Calculated properties

alpha-Al2O3 in R-3c, Ge on Al's site next to a vacancy of Al, charge -2, atom: O with 3 Al at 1.76 to 1.84 Å, 2.1 Å from the defect / r²SCAN / Bader charge of O (ground state) -1.65 e / change in the Bader charge of O (from the perfect crystal) 0.03 e
rutile SnO2 in P4_2/mnm, vacancy on the oxygen sublattice neighboring indium on the tin site, charge +1 / r²SCAN / Bader charge of O (one atom 2.1 Å from the defect's centre) -1.25 e / Bader charge of O (mean over 2 atoms 2.3 Å from the defect's centre) -1.27 e / Bader charge of O (one atom 2.5 Å from the defect's centre) -1.27 e / Bader charge of Sn (one atom 2.7 Å from the defect's centre) 2.47 e / Bader charge of O (mean over 2 atoms 3.1 Å from the defect's centre) -1.27 e / Bader charge of Sn (one atom 3.2 Å from the defect's centre) 2.46 e